Simulation summary

Crystal	Space group	Case	Method	Result	experiment
Mg$_4$Y$_3$Sr	P4/mmm	-	vdW-DF-cx	C33 46.50 GPa; C44 33.61 GPa; Poisson's ratio (Hill) 0.274; isotropic aggregate V$_P$ 4.393 km/s; polycrystalline shear wave velocity 2.452 km/s; Debye temperature from elastic constants 265.9 K	-
Mo$_3$Si$_2$	P4/mbm	-	DFT-HSE06	C33 345.9 GPa; C44 163.5 GPa; Poisson's ratio (Hill) 0.326; isotropic aggregate V$_P$ 6.901 km/s; polycrystalline shear wave velocity 3.507 km/s; Debye temperature from elastic constants 485.2 K	-
BiCsTe$_2$	R3m	-	DFT (LDA)	C33 54.57 GPa; C44 20.08 GPa; Poisson's ratio (Hill) 0.283; isotropic aggregate V$_P$ 2.827 km/s; polycrystalline shear wave velocity 1.555 km/s; Debye temperature from elastic constants 152.3 K	-
Ga$_4$NiCo$_2$Y	R-3m	-	DFT-r2SCAN	C33 172.7 GPa; C44 60.42 GPa; Poisson's ratio (Hill) 0.295; isotropic aggregate V$_P$ 5.129 km/s; polycrystalline shear wave velocity 2.765 km/s; Debye temperature from elastic constants 373.8 K	-
Zr6CBi	R-3	on the lattice of Zr6CSb	DFT-HSE06	C33 209.7 GPa; C44 62.36 GPa; Poisson's ratio (Hill) 0.275; isotropic aggregate V$_P$ 5.212 km/s; polycrystalline shear wave velocity 2.902 km/s; Debye temperature from elastic constants 349.6 K	-
Ni$_2$PbBr$_6$	P-31m	-	DFT (LDA)	C33 31.32 GPa; C44 1.62 GPa; Poisson's ratio (Hill) 0.378	-
BaNb5O8	P4/m	-	DFT-PBEsol	C33 537.7 GPa; C44 81.08 GPa; Poisson's ratio (Hill) 0.279; isotropic aggregate V$_P$ 6.805 km/s; polycrystalline shear wave velocity 3.767 km/s; Debye temperature from elastic constants 536.1 K	-
VNbK$_2$S$_4$	P-6m2	-	DFT (LDA)	C33 186.3 GPa; C44 52.40 GPa; Poisson's ratio (Hill) 0.234; isotropic aggregate V$_P$ 6.259 km/s; polycrystalline shear wave velocity 3.689 km/s; Debye temperature from elastic constants 463.4 K	-
Al2SSe2	P-3m1	-	rev-vdW-DF2	C33 41.46 GPa; C44 6.64 GPa; Poisson's ratio (Hill) 0.298	-
Cu2GaAlO4	P-3m1	-	DFT-PBEsol	C33 539.1 GPa; C44 33.55 GPa; Poisson's ratio (Hill) 0.321; isotropic aggregate V$_P$ 6.846 km/s; polycrystalline shear wave velocity 3.514 km/s; Debye temperature from elastic constants 536.3 K	-
Cu$_3$Pd$_5$	I4mm	on the lattice of Ag5Cu3	DFT-r2SCAN	C33 116.7 GPa; C44 55.72 GPa; Poisson's ratio (Hill) 0.344; isotropic aggregate V$_P$ 3.798 km/s	-
ZrTiPd2Si2	R3m	-	DFT-PBEsol	C33 260.8 GPa; C44 53.45 GPa; Poisson's ratio (Hill) 0.326; isotropic aggregate V$_P$ 6.037 km/s; polycrystalline shear wave velocity 3.069 km/s; Debye temperature from elastic constants 395.5 K	-
Ga$_5$NiLu	P4/mmm	-	DFT-r2SCAN	C33 176.0 GPa; C44 39.98 GPa; Poisson's ratio (Hill) 0.270; isotropic aggregate V$_P$ 4.401 km/s; polycrystalline shear wave velocity 2.469 km/s; Debye temperature from elastic constants 320.9 K	-
WZr$_2$Hf$_3$N$_6$	P3m1	-	DFT-r2SCAN	C33 517.8 GPa; C44 115.8 GPa; Poisson's ratio (Hill) 0.274; isotropic aggregate V$_P$ 6.330 km/s; polycrystalline shear wave velocity 3.531 km/s; Debye temperature from elastic constants 518.9 K	-
Sn$_3$NiCo$_2$La$_3$	P-62m	-	DFT-r2SCAN	C33 144.1 GPa; C44 50.85 GPa; Poisson's ratio (Hill) 0.295; isotropic aggregate V$_P$ 4.225 km/s; polycrystalline shear wave velocity 2.278 km/s; Debye temperature from elastic constants 271.4 K	-
SrMgS2O8	R-3	-	DFT-r2SCAN	C33 85.98 GPa; C44 46.82 GPa; Poisson's ratio (Hill) 0.231; isotropic aggregate V$_P$ 5.830 km/s; polycrystalline shear wave velocity 3.449 km/s; Debye temperature from elastic constants 501.2 K	-
Pb	I4/mmm	-	DFT (LDA)	C33 60.04 GPa; C44 20.82 GPa; Poisson's ratio (Hill) 0.390; isotropic aggregate V$_P$ 2.417 km/s; polycrystalline shear wave velocity 1.028 km/s; Debye temperature from elastic constants 112.5 K	Pb (Fm-3m): Poisson's ratio 0.44 (cast), longitudinal speed of sound 1960 m/s (bulk material), transverse speed of sound 0.7 km/s (isotropic); Pb (phase not stated): Debye temperature 88 K (14 to 573 K, calorimetric, heat capacity Debye fit)
Cd$_2$Co$_2$Ir$_2$ZrHf	P-4m2	on the lattice of HfZrIr2Co2In2	DFT-r2SCAN	C33 212.7 GPa; C44 87.77 GPa; Poisson's ratio (Hill) 0.324; isotropic aggregate V$_P$ 4.424 km/s; polycrystalline shear wave velocity 2.258 km/s; Debye temperature from elastic constants 296.3 K	-
ZnAu$_2$PdY$_4$	R-3m	-	DFT-r2SCAN	C33 137.8 GPa; C44 34.28 GPa; Poisson's ratio (Hill) 0.326; isotropic aggregate V$_P$ 3.967 km/s; polycrystalline shear wave velocity 2.017 km/s; Debye temperature from elastic constants 238.2 K	-
Mo$_4$C$_3$	R-3m	-	DFT-r2SCAN	C33 475.5 GPa; C44 88.54 GPa; Poisson's ratio (Hill) 0.309; isotropic aggregate V$_P$ 7.083 km/s; polycrystalline shear wave velocity 3.726 km/s; Debye temperature from elastic constants 550.7 K	-
SnS$_2$	P4$_2$/nmc	-	r²SCAN+D3(BJ)	C33 24.08 GPa; C44 12.49 GPa; Poisson's ratio (Hill) 0.281	-
Pd$_6$AlTe	P4/mmm	on the lattice of ScPd6Te	DFT-HSE06	C33 165.2 GPa; C44 38.09 GPa; Poisson's ratio (Hill) 0.366; isotropic aggregate V$_P$ 4.163 km/s; polycrystalline shear wave velocity 1.915 km/s; Debye temperature from elastic constants 254.4 K	-
Hf$_2$LaKO$_6$	P4/mmm	-	DFT-r2SCAN	C33 381.5 GPa; C44 82.33 GPa; Poisson's ratio (Hill) 0.266; isotropic aggregate V$_P$ 6.456 km/s; polycrystalline shear wave velocity 3.644 km/s; Debye temperature from elastic constants 504.4 K	-
RbCaSbBr6	P312	-	DFT-HSE06	C33 10.39 GPa; C44 4.55 GPa; Poisson's ratio (Hill) 0.323; isotropic aggregate V$_P$ 2.247 km/s; polycrystalline shear wave velocity 1.149 km/s; Debye temperature from elastic constants 111.7 K	-